With r2SCAN+rVV10, we obtain for C₁₂H₈N₄S (#15) a hole mass (at 4° from a) of 3.5 m_e, a hole mass (along b) of 5.5 m_e and a hole mass (at 4° from the normal to the ab plane) of 16 m_e.
With r2SCAN meta-GGA, we obtain for CaSeO4 (Cmce) a hole mass (along a) of 3.5 m_e, a hole mass (along b) of 3.5 m_e and a hole mass (along c) of 6.2 m_e.